Calculated properties

Compound  Space group  Method  Result
Gd5As2O10I  C2/m  r²SCAN  Gd rms displacement from equilibrium along a, ⟨u_a²⟩^(1/2), at 298 K 0.068 Å; rms vibrational amplitude of Gd in the b direction at 298 K 0.071 Å; √⟨u_c²⟩ of Gd at 298 K 0.076 Å; As rms displacement from equilibrium along a, ⟨u_a²⟩^(1/2), at 298 K 0.068 Å; rms vibrational amplitude of As in the b direction at 298 K 0.083 Å; √⟨u_c²⟩ of As at 298 K 0.071 Å
RbIn3Cr2O8(OH)6  R-3m  r²SCAN  √⟨u_c²⟩ of O at 298 K 0.120 Å; u_rms of O perpendicular to c at 298 K 0.124 Å; √⟨u_c²⟩ of H at 298 K 0.203 Å; u_rms of H perpendicular to c at 298 K 0.153 Å
Zr9V4S  Cmcm  r²SCAN  S rms displacement from equilibrium along a, ⟨u_a²⟩^(1/2), at 298 K 0.099 Å; rms vibrational amplitude of S in the b direction at 298 K 0.097 Å; √⟨u_c²⟩ of S at 298 K 0.080 Å
AuAl  Pnma  r²SCAN  Au rms displacement from equilibrium along a, ⟨u_a²⟩^(1/2), at 298 K 0.102 Å; rms vibrational amplitude of Au in the b direction at 298 K 0.102 Å; √⟨u_c²⟩ of Au at 298 K 0.082 Å; Al rms displacement from equilibrium along a, ⟨u_a²⟩^(1/2), at 298 K 0.094 Å; rms vibrational amplitude of Al in the b direction at 298 K 0.100 Å; √⟨u_c²⟩ of Al at 298 K 0.098 Å
yttrium bromide  R-3  r2SCAN+rVV10  √⟨u_c²⟩ of Y at 298 K 0.166 Å; u_rms of Y perpendicular to c at 298 K 0.157 Å; √⟨u_c²⟩ of Br at 298 K 0.170 Å; u_rms of Br perpendicular to c at 298 K 0.187 Å
SrCaSn2O6  Pmn2_1  r²SCAN  Sr rms displacement from equilibrium along a, ⟨u_a²⟩^(1/2), at 298 K 0.077 Å; rms vibrational amplitude of Sr in the b direction at 298 K 0.079 Å; √⟨u_c²⟩ of Sr at 298 K 0.077 Å; Ca rms displacement from equilibrium along a, ⟨u_a²⟩^(1/2), at 298 K 0.091 Å; rms vibrational amplitude of Ca in the b direction at 298 K 0.081 Å; √⟨u_c²⟩ of Ca at 298 K 0.083 Å
Hf2TiPt4Sb4  I-42m  r²SCAN  √⟨u_c²⟩ of Hf at 298 K 0.064 Å; u_rms of Hf perpendicular to c at 298 K 0.064 Å; √⟨u_c²⟩ of Ti at 298 K 0.069 Å; u_rms of Ti perpendicular to c at 298 K 0.069 Å; √⟨u_c²⟩ of Pt at 298 K 0.070 Å; u_rms of Pt perpendicular to c at 298 K 0.069 Å
Hf2TiNi2Pd2As4  Pm  r²SCAN  As rms displacement from equilibrium along a, ⟨u_a²⟩^(1/2), at 298 K 0.071 Å; rms vibrational amplitude of As in the b direction at 298 K 0.069 Å; √⟨u_c²⟩ of As at 298 K 0.072 Å
stannite-type copper zinc silicon sulfide  -  r²SCAN  √⟨u_c²⟩ of S at 298 K 0.088 Å; u_rms of S perpendicular to c at 298 K 0.088 Å
HP2-silicon disulfide  -  r²SCAN  Si rms displacement from equilibrium along a, ⟨u_a²⟩^(1/2), at 298 K 0.106 Å; rms vibrational amplitude of Si in the b direction at 298 K 0.108 Å; √⟨u_c²⟩ of Si at 298 K 0.110 Å; S rms displacement from equilibrium along a, ⟨u_a²⟩^(1/2), at 298 K 0.116 Å; rms vibrational amplitude of S in the b direction at 298 K 0.120 Å; √⟨u_c²⟩ of S at 298 K 0.129 Å
sodium cobalt phosphate  P2_1/c  r2SCAN+U  P rms displacement from equilibrium along a, ⟨u_a²⟩^(1/2), at 298 K 0.098 Å; rms vibrational amplitude of P in the b direction at 298 K 0.096 Å; √⟨u_c²⟩ of P at 298 K 0.087 Å; O rms displacement from equilibrium along a, ⟨u_a²⟩^(1/2), at 298 K 0.136 Å; rms vibrational amplitude of O in the b direction at 298 K 0.133 Å; √⟨u_c²⟩ of O at 298 K 0.118 Å
Ba2TiS4  Pnma  r2SCAN+rVV10  Ba rms displacement from equilibrium along a, ⟨u_a²⟩^(1/2), at 298 K 0.105 Å; rms vibrational amplitude of Ba in the b direction at 298 K 0.131 Å; √⟨u_c²⟩ of Ba at 298 K 0.148 Å; Ti rms displacement from equilibrium along a, ⟨u_a²⟩^(1/2), at 298 K 0.091 Å; rms vibrational amplitude of Ti in the b direction at 298 K 0.096 Å; √⟨u_c²⟩ of Ti at 298 K 0.098 Å
Mg2GaO2(BO3)  Pbam  r²SCAN  B rms displacement from equilibrium along a, ⟨u_a²⟩^(1/2), at 298 K 0.061 Å; rms vibrational amplitude of B in the b direction at 298 K 0.060 Å; √⟨u_c²⟩ of B at 298 K 0.066 Å; O rms displacement from equilibrium along a, ⟨u_a²⟩^(1/2), at 298 K 0.063 Å; rms vibrational amplitude of O in the b direction at 298 K 0.064 Å; √⟨u_c²⟩ of O at 298 K 0.074 Å
CrSnIrO6  P4_2nm  r2SCAN+U  √⟨u_c²⟩ of O at 298 K 0.059 Å; u_rms of O perpendicular to c at 298 K 0.072 Å
MgZn2Te3  Cc  r2SCAN+rVV10  Mg rms displacement from equilibrium along a, ⟨u_a²⟩^(1/2), at 298 K 0.132 Å; rms vibrational amplitude of Mg in the b direction at 298 K 0.132 Å; √⟨u_c²⟩ of Mg at 298 K 0.136 Å; Zn rms displacement from equilibrium along a, ⟨u_a²⟩^(1/2), at 298 K 0.130 Å; rms vibrational amplitude of Zn in the b direction at 298 K 0.130 Å; √⟨u_c²⟩ of Zn at 298 K 0.131 Å
CaCO3-IIIb  P-1  r²SCAN  O rms displacement from equilibrium along a, ⟨u_a²⟩^(1/2), at 298 K 0.108 Å; rms vibrational amplitude of O in the b direction at 298 K 0.108 Å; √⟨u_c²⟩ of O at 298 K 0.109 Å
SnSi2As4  P-42m  r²SCAN  √⟨u_c²⟩ of Sn at 298 K 0.088 Å; u_rms of Sn perpendicular to c at 298 K 0.099 Å; √⟨u_c²⟩ of Si at 298 K 0.103 Å; u_rms of Si perpendicular to c at 298 K 0.094 Å; √⟨u_c²⟩ of As at 298 K 0.103 Å; u_rms of As perpendicular to c at 298 K 0.098 Å
indium antimonate  P2_1/c  r²SCAN  In rms displacement from equilibrium along a, ⟨u_a²⟩^(1/2), at 298 K 0.067 Å; rms vibrational amplitude of In in the b direction at 298 K 0.069 Å; √⟨u_c²⟩ of In at 298 K 0.065 Å; Sb rms displacement from equilibrium along a, ⟨u_a²⟩^(1/2), at 298 K 0.053 Å; rms vibrational amplitude of Sb in the b direction at 298 K 0.054 Å; √⟨u_c²⟩ of Sb at 298 K 0.052 Å
KMnBr3  Pnma  r2SCAN+U+rVV10  K rms displacement from equilibrium along a, ⟨u_a²⟩^(1/2), at 298 K 0.177 Å; rms vibrational amplitude of K in the b direction at 298 K 0.145 Å; √⟨u_c²⟩ of K at 298 K 0.158 Å; Mn rms displacement from equilibrium along a, ⟨u_a²⟩^(1/2), at 298 K 0.140 Å; rms vibrational amplitude of Mn in the b direction at 298 K 0.122 Å; √⟨u_c²⟩ of Mn at 298 K 0.133 Å
SrGeIrO6  P-31c  r²SCAN  √⟨u_c²⟩ of Sr at 298 K 0.074 Å; u_rms of Sr perpendicular to c at 298 K 0.093 Å; √⟨u_c²⟩ of Ge at 298 K 0.081 Å; u_rms of Ge perpendicular to c at 298 K 0.064 Å; √⟨u_c²⟩ of Ir at 298 K 0.076 Å; u_rms of Ir perpendicular to c at 298 K 0.058 Å
InGeSbO6  P4_2nm  r²SCAN  √⟨u_c²⟩ of In at 298 K 0.050 Å; u_rms of In perpendicular to c at 298 K 0.064 Å; √⟨u_c²⟩ of Ge at 298 K 0.049 Å; u_rms of Ge perpendicular to c at 298 K 0.057 Å; √⟨u_c²⟩ of Sb at 298 K 0.045 Å; u_rms of Sb perpendicular to c at 298 K 0.052 Å
CaYCuTe3  P2_1/m  r2SCAN+rVV10  Ca rms displacement from equilibrium along a, ⟨u_a²⟩^(1/2), at 298 K 0.120 Å; rms vibrational amplitude of Ca in the b direction at 298 K 0.102 Å; √⟨u_c²⟩ of Ca at 298 K 0.136 Å; Y rms displacement from equilibrium along a, ⟨u_a²⟩^(1/2), at 298 K 0.104 Å; rms vibrational amplitude of Y in the b direction at 298 K 0.093 Å; √⟨u_c²⟩ of Y at 298 K 0.113 Å
Na2Mg2FeH8  Pbam  r²SCAN  Na rms displacement from equilibrium along a, ⟨u_a²⟩^(1/2), at 298 K 0.120 Å; rms vibrational amplitude of Na in the b direction at 298 K 0.118 Å; √⟨u_c²⟩ of Na at 298 K 0.154 Å; Mg rms displacement from equilibrium along a, ⟨u_a²⟩^(1/2), at 298 K 0.106 Å; rms vibrational amplitude of Mg in the b direction at 298 K 0.088 Å; √⟨u_c²⟩ of Mg at 298 K 0.089 Å
La4N2S3  C2/m  r2SCAN+rVV10  S rms displacement from equilibrium along a, ⟨u_a²⟩^(1/2), at 298 K 0.096 Å; rms vibrational amplitude of S in the b direction at 298 K 0.087 Å; √⟨u_c²⟩ of S at 298 K 0.093 Å
Zr3Ni4Bi4  I-42m  r²SCAN  √⟨u_c²⟩ of Zr at 298 K 0.069 Å; u_rms of Zr perpendicular to c at 298 K 0.068 Å; √⟨u_c²⟩ of Ni at 298 K 0.076 Å; u_rms of Ni perpendicular to c at 298 K 0.075 Å; √⟨u_c²⟩ of Bi at 298 K 0.074 Å; u_rms of Bi perpendicular to c at 298 K 0.074 Å
CuGaSeS  I212121  r²SCAN  Cu rms displacement from equilibrium along a, ⟨u_a²⟩^(1/2), at 298 K 0.125 Å; rms vibrational amplitude of Cu in the b direction at 298 K 0.119 Å; √⟨u_c²⟩ of Cu at 298 K 0.122 Å; Ga rms displacement from equilibrium along a, ⟨u_a²⟩^(1/2), at 298 K 0.094 Å; rms vibrational amplitude of Ga in the b direction at 298 K 0.096 Å; √⟨u_c²⟩ of Ga at 298 K 0.093 Å
sinhalite (MgAlBO4)  -  r²SCAN  Mg rms displacement from equilibrium along a, ⟨u_a²⟩^(1/2), at 298 K 0.062 Å; rms vibrational amplitude of Mg in the b direction at 298 K 0.065 Å; √⟨u_c²⟩ of Mg at 298 K 0.067 Å; Al rms displacement from equilibrium along a, ⟨u_a²⟩^(1/2), at 298 K 0.061 Å; rms vibrational amplitude of Al in the b direction at 298 K 0.055 Å; √⟨u_c²⟩ of Al at 298 K 0.058 Å
Ba2CuZn2P3  P6_3/mmc  r²SCAN  √⟨u_c²⟩ of P at 298 K 0.091 Å; u_rms of P perpendicular to c at 298 K 0.084 Å
AgAlSiTe4  I-4  r2SCAN+rVV10  √⟨u_c²⟩ of Te at 298 K 0.115 Å; u_rms of Te perpendicular to c at 298 K 0.115 Å
CuCdVO4  Cmcm  r²SCAN  V rms displacement from equilibrium along a, ⟨u_a²⟩^(1/2), at 298 K 0.077 Å; rms vibrational amplitude of V in the b direction at 298 K 0.081 Å; √⟨u_c²⟩ of V at 298 K 0.072 Å; O rms displacement from equilibrium along a, ⟨u_a²⟩^(1/2), at 298 K 0.110 Å; rms vibrational amplitude of O in the b direction at 298 K 0.114 Å; √⟨u_c²⟩ of O at 298 K 0.090 Å
BaY2Si3O10  P21/m  r²SCAN  Ba rms displacement from equilibrium along a, ⟨u_a²⟩^(1/2), at 298 K 0.090 Å; rms vibrational amplitude of Ba in the b direction at 298 K 0.101 Å; √⟨u_c²⟩ of Ba at 298 K 0.084 Å; Y rms displacement from equilibrium along a, ⟨u_a²⟩^(1/2), at 298 K 0.078 Å; rms vibrational amplitude of Y in the b direction at 298 K 0.074 Å; √⟨u_c²⟩ of Y at 298 K 0.069 Å
FeVSbO6  P42nm  r2SCAN+U  √⟨u_c²⟩ of O at 298 K 0.063 Å; u_rms of O perpendicular to c at 298 K 0.073 Å